Computed values

compound & symmetry & case & method & remark & result \\
\hline
AsB$_{5}$N$_{3}$P & Imm2 & under 6 GPa & evGW0@r2SCAN & - & theoretical band gap 1.29 eV \\
S$_{4}$SeZn$_{5}$ & R3m & - & DFT-PBEsol & without LO-TO splitting & highest zone-center phonon frequency 335 cm-1 \\
BS & R3m & - & DFT (LDA) & - & volume 13.3 Å³/atom \\
SnTa$_{5}$ & Cmmm & - & MACE-MPA-0 (machine-learned potential) & - & shear modulus (Hill average) 54.93 GPa; Young's modulus (Hill average) 151.6 GPa; Poisson's ratio (Hill average) 0.380; longitudinal speed of sound in a polycrystal 4.329 km/s; transverse speed of sound in a polycrystal 1.906 km/s; elastic Debye temperature 241.2 K \\